{"formula": "amorphous SiO₂ with 4.1 OH per 100 Å² of surface", "case": "reaction O-H* + HfI4 → O-HfI3* + HI, at a gas pressure of 10 Pa, in a 1.45 nm² simulation cell", "xc": "transition-state theory on r2SCAN+rVV10", "remark": "this method missed its lab check on sticking probabilities; one patch of a glass that a learned potential made; the adsorbed and transition states count from slightly different forms of the surface; the slab has a lower form", "log10 of net reaction events per site per second at 150 °C, disregarding competing reactions": 4.0, "log10 of net reaction events per site per second at 250 °C, disregarding competing reactions": 3.9, "log10 of net reaction events per site per second at 350 °C, disregarding competing reactions": 3.9, "log10 of net reaction events per site per second at 450 °C, disregarding competing reactions": 3.8}
{"formula": "stack of SiO2 on 3C-SiC(001)", "case": "at interface 1", "xc": "r²SCAN", "remark": "one small model of the interface; the same calculation in HSE06 missed its lab check", "valence band offset (VBM of 3C-SiC less that of amorphous SiO2) [eV]": 1.73, "conduction band offset (CBM of amorphous SiO2 less that of 3C-SiC) [eV]": 2.92}
{"formula": "amorphous InGaZnO4 of low density (5.53 g/cm³)", "case": "Ga atom (bonded to 4 O at 1.84 to 1.87 Å) (the higher in coupling of 2 such), defect-free, quenched sample 4", "xc": "r²SCAN", "remark": "such values missed their lab check; a learned potential made the glass; the sign means little, as η is near 1", "⁷¹Ga quadrupole coupling constant (C_Q) [MHz]": -10.2, "EFG asymmetry parameter η": 0.97}
{"formula": "2×1-reconstructed Si(001) with unrebonded SB steps, otherwise H-terminated", "case": "reaction PH2* + H* → PH* + H2(g) (elimination from an adsorbed fragment; the group's H leaves with the other site's H, and its P atom bonds to that site) at two neighbouring atoms of a step's edge (Si-PH2 and Si-H), A = 4.73 nm² per surface cell", "xc": "rev-vdW-DF2//r2SCAN+rVV10", "remark": "not checked against measurements", "reaction energy with products at infinite separation [eV]": 1.04, "ΔEr to the adsorbed product state, prior to desorption [eV]": 0.97, "energy cost of desorbing the gaseous product from the surface [eV]": 0.07}
{"formula": "O₃ on clean W(110)", "case": "coverage 0.88 per nm², reacted: split into 3 × O (on W), 2 O-O bonds opened", "xc": "rev-vdW-DF2", "shortest interfacial O-W bond, adsorbate O to substrate W [angstrom]": 2.04}
{"formula": "P at the Σ3 (111)[1-10] symmetric tilt grain boundary in bcc Mo", "case": "1.45 solute atoms per nm²", "xc": "PBEsol", "remark": "the same calculation in r2SCAN missed its lab check", "min. E_seg, E(most stable segregation site) − E(most stable site in bulk Mo) [eV]": -1.58}
{"formula": "product complex of the gas-phase silylation RhCp(CO)2 + SiH4 → Rh(SiH3)(CO)2 + CpH", "case": "total electron spin 0", "xc": "ωB97X-D3(BJ)", "molar entropy at 298 K and 1 bar referenced to the isolated reactants [J/(mol K)]": -162.0, "Hirshfeld partial charge summed over the first reactant's atoms [e]": 0.14}
{"formula": "amorphous In-Ga-Zn oxide (In:Ga:Zn = 2:2:1)", "case": "O atom (bonded to 2 In and 1 Ga; to 3 In and 1 Ga without the defect; 2.28 Å from the defect) at interstitial H (charge -1; as a hydroxyl; nearest metals Ga at 2.4 Å, In at 2.4 Å, Zn at 2.5 Å, Zn at 2.7 Å and In at 3.1 Å)", "xc": "r²SCAN", "remark": "not checked against measurements; a learned potential made the glass; metals trap two of the electrons, and in HSE06 such forms are almost never as stable as charge +1; includes a lasting rearrangement of the glass; without the cell's charged background, about 0.2 eV higher per unit of positive charge; with the core hole its sign may differ", "initial-state O 1s core-level shift (CLS) from the mean O binding energy in the defect-free film [eV]": -0.69, "initial-state ΔBE(O 1s) vs. the same atom without the defect [eV]": -0.31}
{"formula": "gas-phase dissociation IrCp(CO)(SMe2) → Ir(CO)(SMe2) + Cp", "xc": "ωB97M-V//ωB97X-D3(BJ)", "remark": "not checked against measurements", "D_0 [eV]": 3.52}
{"formula": "gas-phase dissociative electron attachment e⁻ + Zr(iPr)(OMe)3 → Zr(iPr)(OMe)2⁻ + OCH3", "xc": "r2SCAN-D4//ωB97X-D3(BJ)", "remark": "not checked against measurements", "thermochemical onset at 0 K [eV]": 4.64}
{"formula": "amorphous In-Ga oxide (In:Ga = 3:1)", "case": "In atom (bonded to 6 O; 2.70 Å from the defect) at interstitial H (charge +1; as a hydroxyl; nearest metals In at 2.5 Å, In at 2.7 Å, In at 2.7 Å, In at 2.9 Å and In at 3.0 Å)", "xc": "r²SCAN", "remark": "not checked against measurements; a learned potential made the glass; includes a lasting rearrangement of the glass; without the cell's charged background, about 0.2 eV higher per unit of positive charge; with the core hole its sign may differ", "initial-state In 1s core-level shift (CLS) from the mean In binding energy in the defect-free film [eV]": 0.23, "initial-state ΔBE(In 1s) vs. the same atom without the defect [eV]": 0.31}
{"formula": "InF₃(011̄2) slab", "case": "ligand transfer F* + BCl3 → Cl* + BFCl2, which hands Cl to a top In atom (originally bonded to 6 F), surface area of 1.17 nm² per cell", "xc": "rev-vdW-DF2//r2SCAN+rVV10", "remark": "r2SCAN+rVV10 missed its lab check on barriers; a lower path may exist; the saddle may be that of another motion", "forward activation barrier starting from the adsorbed reactant [eV]": 0.13, "transition-state energy vs. reactants at infinite separation [eV]": -0.25, "ETS − E_intermediate for the reverse step [eV]": 0.87, "overall barrier height with desorption, max(Ej − Ei) for state j after state i [eV]": 0.22}
{"formula": "4H-silicon carbide", "case": "substitutional tin on the carbon site, Wyckoff 2b site with 4 Si neighbours, mean distance 1.88 Å, under the most favourable growth conditions, Δμ_Sn = 0 eV and Δμ_C = -0.59 eV relative to the elemental phases", "xc": "r2SCAN with HSE06 band edges", "remark": "not converged with the cell's size; the defect may not keep this charge in a larger cell; not checked against measurements", "defect formation energy of the -1 charge state for EF at the valence band edge [eV]": 11.35, "defect formation energy of the -2 charge state for EF at the valence band edge [eV]": 15.14}
{"formula": "Al₂O₃ (amorphous, surface OH: 7.2 nm⁻²)", "case": "band of the Al-O stretch of OH bonded to Al (the highest in wavenumber of 3 such; one mode per cell), in-plane cell area of 1.1 nm²", "xc": "PBEsol", "remark": "not checked against measurements; one small patch, and a learned potential made the glass; rough, from few k-points", "IR intensity per cell summed over both in-plane directions [km/mol]": 40}
{"formula": "rutile GeO2", "sg": "P42/mnm", "case": "N on O's site next to interstitial H, charge +1, spin 1/2, about Cs symmetry, nucleus: Ge with 5 O at 1.82 to 2.05 Å and 1 N at 1.90 Å, 1.9 Å from the atom with the most spin, mean of 2 alike", "xc": "PBEsol on HSE06 geometries", "remark": "the isotropic part lacks core polarization", "a_iso(⁷³Ge) [MHz]": 19.4, "anisotropic ⁷³Ge hyperfine coupling constant b (A∥ = a + 2b) [MHz]": 0.35}
{"formula": "initially bare monoclinic HfO2(-111), after replacing 6.9 O per nm² by 2 Br each", "case": "1.31 nm² cell", "xc": "HSE06//r2SCAN+rVV10", "remark": "a rebuilt layer, which a real surface needn't reach", "vacuum-level shift ΔE_vac from the unmodified surface, with the slab-interior potential as reference [eV]": 2.13}